Simulation summary

rev-vdW-DF2 gives the Ru_2 cluster on NH₂/H-terminated Si(100)-(2×1) (one NH₂ and one H per dimer, all NH₂ on the same side of the dimer row) (most stable structure found, including reactions with the surface) (remark: the same calculation in r2SCAN+rVV10 missed its lab check; an atom lies within the surface; it reacts with the surface, and a lower structure may well be missing) a formation energy per atom with respect to bulk metal of 1.63 eV and a binding energy per atom relative to free atoms (positive = bound) of 5.53 eV.
rev-vdW-DF2 gives the reaction CH2C(CH2)O* + O* → CH2C(CH)O* + OH* on Cu(111) (remark: this method missed its lab check) an activation barrier from reactants adsorbed at infinite separation of 1.23 eV.
r2SCAN meta-GGA gives an In atom (bonded to 5 O at 2.07 to 2.18 Å) in a-In–Ga–Zn–O with cation ratio In:Ga:Zn = 10:1:1 (quenched, defect-free, sample ID 2) (remark: such values missed their lab check, which had only other elements; a learned potential made the glass) a nuclear quadrupole interaction constant C_Q(¹¹⁵In) of -133 MHz and an EFG tensor asymmetry of 0.88.
PBE0-D3(BJ)/SMD//B3LYP-D4 predicts that the aqueous reaction with reactants HF and SiH(NH₂)₂(SiH₃) and products SiHF(NH₂)₂ and SiH₄ (solutes in molecular (undissociated) form, 1 M in pure water, implicit solvation only) (remark: checked against only a few measurements; the continuum hydrates HF too weakly) has a ΔG at 25 °C of -146.0 kJ mol⁻¹.